DFT results

Within r2SCAN+rVV10, a free-standing (-111) slab of monoclinic (P21/c) Hf0.5Zr0.5O2 with 6 cation layers (Hf and Zr in alternate planes, bare, doped with 1 Sr for Hf and 1 O vacancy per 44 Å² cell, dopants in the middle layers) (remark: not checked against measurements) is found to have a solution energy relative to rock-salt SrO and monoclinic HfO2 of 1.673 eV per Sr and an absolute change on doping in the vacuum-level difference between the two faces of 0.10 eV.
Within PBEsol on r2SCAN+rVV10 geometries, a freestanding (100)-oriented ZrO2 thin film 6 cation layers thick, cut from the ferroelectric orthorhombic Pca2_1 phase (polar axis c, 1×2 cell, bare, doped with 1 Sr for Zr and 1 O vacancy per 51 Å² cell, dopants in the middle layers) (remark: not checked against measurements; the doped film is only metastable) is found to have a solution energy relative to rock-salt SrO and monoclinic ZrO2 of 1.064 eV per Sr and an absolute change on doping in the vacuum-level difference between the two faces of 0.46 eV.